Computed values

PBEsol on r2SCAN geometries predicts that Co impurity in cubic NiAl in Pm-3m (rich limits from the elemental reference phases or the onset of spontaneous vacancy formation, neglecting secondary compound phases) (remark: the same calculation in r2SCAN missed its lab check; this route is in doubt) has an equilibrium Ea for Ni-vacancy-assisted diffusion from the ground-state site, Ni-rich of 4.19 eV, an equilibrium activation energy Q for diffusion via Al vacancies in the Ni-rich limit, measured from its lowest-energy site of 2.99 eV, an equilibrium activation energy Q for diffusion via Ni vacancies in the Al-rich limit, measured from its lowest-energy site of 3.08 eV and an equilibrium Ea for Al-vacancy-assisted diffusion from the ground-state site, Al-rich of 6.35 eV.

HISS gives the Li_Zn defect in monoclinic InGaZnO4 in P2/m (no cation disorder, net spin moment per supercell 2 μB in charge state +1 and 1 μB in charge state 0) (remark: such values missed their lab check) a ħω_eff, charge state q = +1, along the +1/0 configuration coordinate of 31 meV, a Franck–Condon shift dFC in charge state 0, from the geometry of charge state +1 of 1.42 eV, a Huang-Rhys parameter for charge state 0, from the relaxed geometry of charge state +1 of 38, a ħω_eff, charge state q = 0, along the +1/0 configuration coordinate of 34 meV and an emission linewidth at 0 K for electron capture by the +1 charge state of 0.56 eV.

PBEsol + dilute-defect thermodynamics predicts that the Ca_Si defect in rhombohedral CaSi2 in R-3m (6c silicon site, first neighbor another silicon atom 2.43 Å away) (remark: not checked against measurements) has an E_f,eff (low T, stoichiometric composition) of 4.24 eV.

r2SCAN + SOC predicts that hexagonal ScAuSi in P-6m2 (r2SCAN-relaxed structure) has a Sharvin conductance per unit area through the (0001) plane of 0.0626 ×10¹⁵ S/m², a Sharvin conductance per unit area through the (10-10) plane of 0.0670 ×10¹⁵ S/m², a Sharvin conductance per unit area through the (11-20) plane of 0.0671 ×10¹⁵ S/m² and a Sharvin conductance per unit area through the (10-11) plane of 0.0697 ×10¹⁵ S/m².

r2SCAN with semicore states predicts that the 28 In atoms in a-In–Ga–Zn–O with cation ratio In:Ga:Zn = 2:2:1 (pristine structure from quench run 8) (remark: such values missed their lab check, which had only other elements; a learned potential made the glass) has a site-averaged absolute value of C_Q for ¹¹⁵In (all In sites) of 220 MHz, a ⟨abs(C_Q)⟩ of ¹¹⁵In over the 10 sites with 5 In–O bonds each of 222 MHz and a ⟨abs(C_Q)⟩ of ¹¹⁵In over the 17 sites with 6 In–O bonds each of 211 MHz.

r2SCAN + Landauer transport predicts that Si at the Σ13 (431)[-111] symmetric tilt grain boundary in bcc Mo (substituting for Mo, 3.95 solute atoms per nm²) (remark: this method missed its lab check on pure metals' clean boundaries; may not be converged) has an additional specific resistance due to the solute of 0.265 fΩ m², a Sharvin-corrected specific resistance of 1.08 fΩ m², an electron reflection coefficient R (mean) of 56.0 % and an area-normalized Landauer conductance of 0.5204 ×10¹⁵ S/m².

ωB97X-D3(BJ) predicts that gaseous Si(SiCl3)⁺ (singlet, rearranged, cation of: (trichlorosilyl)silicon) has a Si–Si distance of 2.450 angstrom.

RPBE predicts that the •Si≡O3 defect near the interface of SiO2 on Si-strained Si0.5Ge0.5(001) (3.6 Å into the amorphous SiO2 from interface 2, total charge 0, reaction: Si• + HF → Si-F + H) (remark: one path at one site in one model; the released atom ends up bonded, not free; more than one step, with one saddle converged; not checked against measurements) has a transition-state energy relative to the isolated neutral dangling bond and gas-phase HF of 0.86 eV.

RPBE predicts that an ordered alloy with Sn substituting for 1 of 2 Ge atoms in Ge in Fd-3m (modeled as electrically neutral GeSn in a F-43m cell) has an average lattice parameter a referred to the host unit cell of 6.282 angstrom.

ωB97M-V//r2SCAN+rVV10 gives the reaction N-H* + Si3H8 → N-SiH2(SiH3)* + SiH4 on a-Si3N4 surface bearing 4.3 NH2 groups and 4.3 NH groups per nm² (surface cell area 1.16 nm²) (remark: not checked against measurements; its edge-sharing tetrahedra may be unusually reactive; one patch of a glass that a learned potential made; other bonds change too; the slab has a lower form) a ΔE_rxn (separated reactants → adsorbed products) of -1.26 eV, an energy of the separated products relative to the separated reactants of -0.88 eV and a byproduct desorption energy, E_des of 0.38 eV.

r2SCAN+rVV10 gives ZrO2:(La,Nb) in the polar Pca2₁ phase, on 6.25% and 6.25% of cation sites respectively (coherently strained (001) film, +2% biaxial, disorder represented by one Zr28La2Nb2O64 quasirandom cell, single ferroelectric domain, 1-axis long, 3-axis parallel to the fluorite-referenced polarization) (remark: not checked against measurements) an elastic constant C44 of 74 GPa, an elastic constant C55 of 53 GPa and an elastic constant C66 of 85 GPa.

LAK on r2SCAN geometries gives an In atom (bonded to 5 O; 3.95 Å from the defect) at an O vacancy holding one H (charge +1; as H on metal; the missing O was bonded to 4 In; nearest metals In at 2.0 Å, In at 2.5 Å, In at 2.6 Å, In at 3.0 Å and In at 3.7 Å) in non-crystalline In2O3 (remark: such values missed their lab check, which had only other elements; a learned potential made the glass) a ¹¹⁵In nuclear quadrupole coupling constant (C_Q) of -283 MHz.

HSE06 ΔSCF on r2SCAN+rVV10 geometries predicts that a C atom (in C5H2F6O2; bonded to H and 2 C) of reacted hexafluoroacetylacetone (enol) (turned into C6H5F6O2 (with CH3 from the slab, on Si)) on α-cristobalite SiO2(101) with 2.4 OSiMe3 and 2.4 OH per nm² (coverage 0.61 per nm²) (remark: not checked against measurements; one of several forms of this termination; other products may be lower) has a ΔEB(C 1s) relative to C bound to H and 2 C in gaseous H(hfac) of -2.19 eV.

r2SCAN + Boltzmann transport gives NiSi(010) (MnP structure type) with a single Ni atom adsorbed per surface supercell (surface cell area 114 Å²) (remark: this method missed its lab check on pure metals) a degree of diffuse electron scattering, 1 - p (0 when purely specular) of 0.598, a thickness-normalized surface resistivity contribution, Δρ·t per surface, thick film, current-direction average of 12.97 μΩ cm nm, a surface-scattering contribution to the resistivity–thickness product per surface, thick-film limit, current along [100] of 10.66 μΩ cm nm, a surface-scattering contribution to the resistivity–thickness product per surface, thick-film limit, current along [001] of 15.28 μΩ cm nm, an effective diffuse-scattering area per defect of 23.4 Å² and an added resistivity × thickness versus the clean surface, scaled to one defect per nm² of 5.06 μΩ cm nm.

r2SCAN meta-GGA gives an N dangling bond (backed by three Ga) with O in place of the N near the interface of SiO2 on the polar faces of GaN (interface 2 (SiO2 on N-polar GaN(000-1)), 1.0 Å into the GaN) (remark: one site in one model; not checked against measurements) a passivation reaction energy (negative if exothermic) exchanging atoms with O2 molecules and N2 molecules (Fermi level at mid-gap of GaN) of -4.23 eV.

harmonic transition-state theory on optB88-vdW//rev-vdW-DF2 predicts that the reaction IrF3* → IrF2* + F* on Al/Ir-terminated IrAl(110) (remark: the same calculation in rev-vdW-DF2 missed its lab check on barriers; further bonds break past the saddle) has a log10 of the forward rate constant in s⁻¹ at 200 °C of 8.5, a log10 of the forward rate constant in s⁻¹ at 300 °C of 9.5, a log10 of the forward rate constant in s⁻¹ at 400 °C of 10.1 and a log10 of the backward rate constant in site⁻¹ s⁻¹ at 300 °C and unit coverages of 7.2.

r2SCAN+rVV10 predicts that a free-standing (110) slab of monoclinic (P21/c) Hf0.5Zr0.5O2 with 8 cation layers (alternately stacked hafnium and zirconium planes, uncoated) (remark: not checked against measurements) has a ⟨M–O⟩ bond length of 2-coordinated O at the higher-vacuum-level termination of 1.98 angstrom, an average Bader charge of 2-fold cation-coordinated oxygen at the higher-vacuum-level surface of -1.25 e, a ⟨M–O⟩ bond length of 3-coordinated O at the higher-vacuum-level termination of 2.11 angstrom and an average Bader charge of 3-fold cation-coordinated oxygen at the higher-vacuum-level surface of -1.31 e.

r2SCAN meta-GGA predicts that wurtzite AlN with Mg on 25% of the cation sites and Sn on 25% of the cation sites (stress-free, one quasi-random Al24Mg12Sn12N48 cell) (remark: the same calculation in r2SCAN+rVV10 missed its lab check) has an electromechanical coupling coefficient k_t² of 8.1 %.

HSE06 hybrid DFT gives w-GaN:Dy with Dy at 25% of cation sites (unstressed single-domain crystal, disorder represented by a single Ga36Dy12N48 quasirandom cell) (remark: the same calculation in r2SCAN+rVV10 missed its lab check) a d33 of 9.7 pm/V, a d31 of -4.3 pm/V, a d15 of -4.3 pm/V and an effective d33,f of a film clamped by its substrate, along c of 5.86 pm/V.

LAK on r2SCAN geometries gives a Zn atom (bonded to 4 O; 3.49 Å from the defect) at interstitial H (charge -1; as H on metal; nearest metals Zn at 1.6 Å, Zn at 1.6 Å, In at 2.7 Å, Zn at 3.1 Å and Zn at 3.2 Å) in amorphous In-Ga-Zn oxide (In:Ga:Zn = 1:3:6) (remark: such values missed their lab check; a learned potential made the glass; usually not the lowest form at this charge; includes a lasting rearrangement of the glass) an electric quadrupole interaction constant C_Q(⁶⁷Zn) of -20.6 MHz.

HSE06 on r2SCAN geometries gives an In atom (neighbours O at 2.10, 2.12, 2.13, 2.20, 2.21 and 2.60 Å; nearest metal Ga at 2.92 Å; 4.95 Å from the defect) at an O vacancy (charge +1; the missing O was bonded to 1 In, 1 Ga and 1 Zn; nearest metals Ga at 1.9 Å, Zn at 2.1 Å, Zn at 2.6 Å, In at 3.0 Å and Ga at 3.7 Å) in a-In–Ga–Zn–O with cation ratio In:Ga:Zn = 2:1:2 (remark: not checked against measurements; a learned potential made the glass; this method's Ga and In couplings were 30 to 70% too small in two measured radicals; the isotropic part lacks core polarization; this form is never the stable one in HSE06) an isotropic ¹¹⁵In HFCC of 99.0 MHz, a ¹¹⁵In hyperfine interaction along the principal axis of weakest coupling of 93.0 MHz, a principal ¹¹⁵In hyperfine coupling constant of intermediate magnitude of 93.0 MHz and a largest-magnitude eigenvalue of the In-115 hyperfine matrix of 112 MHz.

r2SCAN+rVV10 gives a single iridium atom on the (110) face of tantalum a shortest distance to an Ta atom at the transition state of the lowest-barrier hop of 2.40 angstrom, an adatom height at the transition state of the easiest hop, relative to the clean surface's outermost atom of 1.80 angstrom, a Bader charge in the transition state (TS) of the easiest hop of -1.15 e and an abs(ms) of the adatom from Hirshfeld partitioning, saddle point of the lowest-barrier hop of 0.00 μB.

B2GP-PLYP-D3(BJ)//ωB97X-D3(BJ) predicts that the dissociative attachment process e + TiFCl2 → Cl⁻ + TiFCl in the gas phase (remark: not checked against measurements) has a 0 K thermochemical threshold energy of 1.15 eV.

r2SCAN-D4/SMD//B3LYP-D4 with 12 explicit outer waters predicts that the aqueous acid–base equilibrium [CoF3(H2O)3] ⇌ H⁺ + [CoF3(OH)(H2O)2]⁻ (remark: the same calculation in ωB97M-V/SMD missed its lab check; the method's mean absolute error on like measurements is 2.6 log units; a species may have a lower form; a structure keeps a stray imaginary mode) has a −log₁₀ Ka (T = 25 °C) of 7.2.

PBE0-D3(BJ)//ωB97X-D3(BJ) predicts that the FeCl(CO)2 + Cl⁺ + 2e⁻ channel in the electron ionization of gas-phase FeCl2(CO)2 (remark: not checked against measurements; a ground state's spin is unsure) has a 0 K thermochemical threshold energy of 16.25 eV.

CCSD(T)//ωB97X-D3(BJ) gives the gas-phase dissociation Al(NMe3) → Al + NMe3 (remark: not checked against measurements) an energy required to break the bond at T = 0 K of 0.66 eV.

DD-PBE0 on HSE06 geometries predicts that the (La_Hf + H_i) complex in monoclinic HfO2 in P2_1/c (charge -1, spin 1/2, about C1 symmetry, nucleus: Hf with 7 O at 2.07 to 2.27 Å, 3.15 Å from the atom with the most spin) (remark: hardly checked against measurements for such a metal; this charge is never the stable one; the orbital term is left out, and may be large; the isotropic part lacks core polarization) has an A_iso(¹⁷⁷Hf) of -18.7 MHz and a dipolar ¹⁷⁷Hf hyperfine coupling constant T (A∥ = a_iso + 2T) of 6.72 MHz.

r2SCAN+rVV10//rev-vdW-DF2 gives atomic Br adsorbed on Mo/Si-terminated tetragonal MoSi2(110) (remark: the same calculation in rev-vdW-DF2 missed its lab check on binding energies) a harmonic Gibbs free energy of adsorption at 10 Pa and 200 °C of -2.38 eV, a harmonic Gibbs free energy of adsorption at 10 Pa and 300 °C of -2.18 eV and a harmonic Gibbs free energy of adsorption at 10 Pa and 400 °C of -1.98 eV.

r2SCAN+rVV10//rev-vdW-DF2 predicts that Al–F bond cleavage in Al(CH3CH(CH2)CH3)F2* yielding Al(CH3CH(CH2)CH3)F* and F* on the Al/Co termination of CoAl(110) (remark: this method puts whole depositions too far uphill; the slab's lower magnetic state isn't used) has a ΔrE for separately adsorbed species of 0.56 eV.

r2SCAN meta-GGA predicts that an O atom (bonded to 2 In and 1 Ga; to 3 In and 1 Ga without the defect; 2.74 Å from the defect) at an O vacancy holding one H (charge +1; as H on metal; the missing O was bonded to 3 In and 1 Ga; nearest metals Ga at 1.7 Å, In at 2.2 Å, In at 2.5 Å, Ga at 3.3 Å and In at 3.4 Å) in amorphous indium-gallium oxide (3:1 In:Ga) (remark: such values missed their lab check; a learned potential made the glass) has a C_Q (e²qQ/h) of ¹⁷O of 4.35 MHz and an EFG tensor asymmetry of 0.72.

ωB97M-V/SMD//B3LYP-D4 with no outer waters gives the aqueous conversion of [Pb(HPO4)(H2O)3] (distorted pyramidal, with the ion at the apex, singlet, ligand bound by 1 phosphoryl O, protonated at phosphoryl O) to [Pb(HPO4)(H2O)4] (square pyramidal, singlet, ligand bound by 1 phosphoryl O, protonated at phosphoryl O) (balanced by liquid water; ligand, in any protonation state: phosphate) (remark: not checked against measurements) a ΔG⦵ at 25 °C of 11.7 kJ mol⁻¹.

r2SCAN ΔSCF on r2SCAN+rVV10 geometries predicts that a Mo atom (in Cl2MoO; bonded to O and 2 Cl, and to 2 N of the surface) of reacted MoO2Cl2 (split into Cl2MoO (on N) and O (on Si)) on Si(100)-(2×1), with one NH2 and one H on each dimer, and every NH2 on the same side of the row (coverage 0.85 per nm²) (remark: not checked against measurements; other products may be lower; less sure, as electrons probably drifted into a level that the hole pulls down; less sure for a transition metal in a compound) has a Mo 3d5/2 core-level shift relative to Mo bonded to 2 O and 2 Cl in gas-phase MoO2Cl2 of -5.87 eV and a ΔBE_final(Mo 3d5/2) (screening term, vs Mo bonded to 2 O and 2 Cl in gas-phase MoO2Cl2) of -2.17 eV.